Calculated properties

Q: What does DD-r²SCAN give for N on O's site next to a vacancy of O in α-Al2O3 [R-3c] (net spin 0 μB at charge +3 and 1 μB at charge +2, in a metastable form at charge +2) (remark: it has rearranged away from the named sites; a lower electronic state was found; such values missed their lab check)?
A: The vertical emission energy for radiative electron capture at charge state +3 is 3.04 eV and the vertical absorption energy for exciting a valence band electron to the defect at charge +3 is 7.11 eV.

Q: What does r²SCAN+rVV10 give for antipolar orthorhombic (Pbca) ZrO2 with Pr on 6.25% of the cation sites and compensating vacancies on 1.56% of the O sites (stress-free, one quasi-random Zr30Pr2O63 cell) (remark: not checked against measurements; 4f levels left out)?
A: The calculated VBM–CBM gap (counting any defect levels) is 3.89 eV.

Q: What does a mean-field microkinetic model on optB88-vdW//rev-vdW-DF2 (worse than guessing on published processes) give for thermal ALD of CuAl on Al/Cu-terminated η2-CuAl(001) (axes b < c < a) from [Cu(iPr-amd)]2, then Al(CH3)3, then H2 (doses: 10 Pa for 2 s then 100 Pa for 10 s then 100 Pa for 10 s, with 5 s purges, iPr-amd: N,N'-diisopropylacetamidinate) (remark: this model missed its lab check; growth from the precursor alone may be false; the precursor already loosens a ligand as it lands; the model has no sink for the precursor's carbon, so any that stays limits growth; saturation is unsure, as dense layers rebuild the surface; self-limited growth, off the film's composition, with solid C favoured; not yet steady)?
A: The net per-cycle Al growth at 300 °C is 0.42 atoms/nm² and the net per-cycle Cu growth at 300 °C is 1.0 atoms/nm².

Task: estimate the LAK on r²SCAN geometries result for a Zn atom (neighbours O at 1.94, 2.00, 2.15 and 2.17 Å; H at 1.68 Å; nearest metal In at 2.88 Å; 1.45 Å from the defect) at an O vacancy holding one H (charge +1; as H on metal; the missing O was bonded to 2 In and 2 Zn; nearest metals Zn at 1.5 Å, In at 2.2 Å, In at 2.3 Å, Zn at 2.3 Å and Zn at 3.4 Å) in amorphous phase of In-Ga-Zn-O with 3:1:1 cation stoichiometry (remark: such values missed their lab check; a learned potential made the glass).
Answer: zinc-67 quadrupolar coupling C_Q -13.0 MHz and η<sub>Q</sub> 0.71

Q: What does rev-vdW-DF2 give for an ordered monolayer of the sulfonic acid C8H18O3S (R-SO3H → RSO3* + ½ H2, R = octyl) on bare Pt(111) (5 molecules per nm², 1 per cell) (remark: this kind of calculation missed its lab check; includes a rearrangement of the surface)?
A: The adlayer thickness from the outermost atom of the uncoated surface to that of the adsorbates, disregarding hydrogen is 11.7 Å.

Q: What does ωB97M-V//r²SCAN+rVV10 give for adsorption structure of Co(CO)<sub>3</sub>(NO) on bare, non-hydroxylated m-HfO<sub>2</sub>(-111) (molecular adsorption, coverage 0.76 nm⁻²) (remark: not checked against measurements)?
A: The adsorption energy (negative if bound) is -1.50 eV.

Task: estimate the PBEsol at r²SCAN's lattice result for a Sc<sub>Si</sub>-F<sub>C</sub> pair in 4H-SiC (4H host, defect charge 0, C1 with pseudo-Cs symmetry).
Answer: F–Si bond length at the defect 1.656 Å

Task: estimate the r²SCAN+rVV10 result for a C atom (bonded to 3 H and C; one of 2 alike) of intact adsorbed iPrOH on fluorinated anatase TiO2(101), with 5.2 terminal F and 5.2 bridging F per nm² (coverage 0.86 per nm²).
Answer: d_C-H 1.09 Å, length of the C–C bond 1.51 Å and height relative to the topmost heavy atom of the surface before adsorption 2.0 Å

Q: What does RPBE//rev-vdW-DF2 give for the reaction SiCl4* → SiCl3* + Cl* on Ru/Si-terminated CsCl-type RuSi(110) precovered with 14.4 Si per nm² (0.97 nm² cell) (remark: DFT didn't follow the whole path; the reactant is unbound in this method, so this means little)?
A: The activation energy from the adsorbed reactant is 1.13 eV.

Q: What does r2SCAN give for Cu substituting for W at the tetragonal WSi<sub>2</sub>(110)/Ta-terminated WC-type TaN(0001) coincidence interface (solute at the most open of the W sites, 0.71 nm² of interface per solute, matching 4:9 surface unit cells, rotated 0.2°, TaN at 3.1% and 2.3% strain) (remark: not checked against measurements; an idealized interface, with no sites tried inside the TaN)?
A: The energy of the segregated solute minus that of the solute on a substitutional site in bulk WSi<sub>2</sub> is -2.44 eV.

Task: estimate the DD-RSH-CAM result for Zr<sub>Nb</sub> in B-Nb<sub>2</sub>O<sub>5</sub> (remark: this method missed its lab check).
Answer: highest stable charge state 1 e and minimum stable charge state -1 e

Task: estimate the ωB97X-D3(BJ) result for the gas-phase silylation Ti(CH3)2Cp2 + SiH4 → Ti(SiH3)(CH3)Cp2 + CH4.
Answer: entropy change from separated reactants to the transition state on the singlet potential energy surface at 298 K and 1 bar -172.3 J/(mol K) and zero-point energy correction to the activation enthalpy from separated reactants (singlet pathway) 14.9 kJ/mol

Task: estimate the PBE0-D3(BJ)//ωB97X-D3(BJ) result for the gas-phase ion-pair formation e⁻ + PdCl2(tmeda) → PdCl(tmeda)⁺ + Cl⁻ + e⁻ (tmeda: tetramethylethylenediamine) (remark: not checked against measurements).
Answer: E<sub>th</sub> (thermochemical, 0 K) 6.10 eV

Task: estimate the ωB97M-V/SMD//B3LYP-D4 result for the second transition state in the aqueous cleavage of the Si-O bond of Si(OH)2-O in the ring Si(OH)2O(SiH2O)3 (a cluster model of SiO2) by HF with HCl (3 further explicit waters, etchant at 1 mol/L, its parts already together, associative path; at this point: H transfer).
Answer: Wiberg bond index of the Si–O bond to the leaving group 0.42, IAO atomic charge at the Si centre 1.94 e and partial charge on the leaving oxygen from intrinsic atomic orbital analysis -0.90 e

Q: What does PBEsol (partly with r²SCAN force constants) + T-matrix and Boltzmann transport give for N on Te's site in ZnTe [F-43m] (charge -1, no free-carrier scattering, 1e20 defects/cm³) (remark: the same calculation in r2SCAN missed its lab check on dopants that give free carriers)?
A: The mode-averaged phonon scattering rate at 0.5 THz due solely to defect-induced mass disorder is 0.071 ns⁻¹, the mode-averaged phonon scattering rate at 1 THz due solely to defect-induced mass disorder is 1.3 ns⁻¹, the mode-averaged phonon scattering rate at 1.5 THz due solely to defect-induced mass disorder is 9.5 ns⁻¹ and the mode-averaged phonon scattering rate at 2 THz due solely to defect-induced mass disorder is 31 ns⁻¹.

Task: estimate the r²SCAN+rVV10 result for the reaction Ni(NH2)2* → Ni vacancy + Ni(NH2)2(g) at a top Ni atom (originally bonded to 5 Cl) on NiCl<sub>2</sub>(10-14) surface (cell area 1.44 nm²) (remark: not checked against measurements; another spin state is close in energy).
Answer: energy to desorb the etch product 3.93 eV